First-principles data

r2SCAN ΔSCF run on amorphous InGaZnO4 with a low mass density of 4.75 g cm⁻³, Zn atom (neighbours O at 1.87, 1.90 and 1.95 Å; nearest metal Ga at 3.21 Å), defect-free, quenched sample 4 (remark: not checked against measurements; a learned potential made the glass) finished: Zn 2p BE shift vs. mean Zn BE of the defect-free film = 0.43 eV